compound & system & theory & substitutional energy [eV] \\
\hline
Ni3Sn-type Ti$_3$In & Na on the Ti site, 1 in every 18 substituted & N12 & 2.1 \\